Computed values

When an unsupported (100) film with a thickness of 1.75 nm, made of CoSi (space group P2$_1$3) (32 atomic layers, both surfaces ending in Co/Si, truncated 0.87 Å above the next Co/Si layer, ordered top-side O adsorbate layer, 5.2 × 10¹⁴ atoms/cm²) is calculated with r²SCAN (remark: this method missed its lab check on elements' work functions; magnetic here, unlike the bulk, perhaps spuriously), the mean work function φ (upper and lower surfaces) is 4.85 eV.
We ran RPBE-D3//r²SCAN+rVV10 on InMe3 adsorbed on hydroxylated monoclinic ZrO2(-111), with 2.3 terminal OH, 2.3 bridging OH and 2.3 H2O per nm² (undissociated, 0.75 molecules/nm²) (remark: not checked against measurements; a bond of the surface opens) and found that its adsorbate binding energy E$_b$ (more negative = stronger binding) is -0.83 eV.
We ran RPBE at r²SCAN's lattice on a complex of lanthanum-site silicon and lanthanum-site silicon ($\mathrm{Si_{La}}$–$\mathrm{Si_{La}}$) in A-type La$_2$O$_3$ (charge 0, C1 but nearly Cs symmetry, local vibrational mode: the 3rd highest of 6) (remark: its lab check passed, but had no case like this) and found that its wave number within the harmonic approximation is 798 cm-1.
When the recoil ejection of SiH from the surface of (0001)-oriented 4H-SiC surface bearing one H per top Si atom (kick 25° from the outward normal at a random open azimuth to the group SiH as a whole, which has 3 Si-C bonds to the surface and whose Si lies 1.49 Å below the highest atom, 0.98 nm² cell at 0 K, one trajectory after a recoil of 14.91 eV) is calculated with r²SCAN molecular dynamics, the magnetisation integrated within the SiH group's atomic spheres at t = 6.51 fs is 0.00 Bohr magnetons, the magnetisation integrated within the SiH group's atomic spheres at t = 12.6 fs is 0.00 Bohr magnetons, the magnetisation integrated within the SiH group's atomic spheres at t = 21.88 fs is 0.01 Bohr magnetons, the magnetisation integrated within the SiH group's atomic spheres at t = 32.69 fs is 0.00 Bohr magnetons, the magnetisation integrated within the SiH group's atomic spheres at t = 47.35 fs is 0.00 Bohr magnetons and the magnetisation integrated within the SiH group's atomic spheres at t = 64.85 fs is 0.20 Bohr magnetons.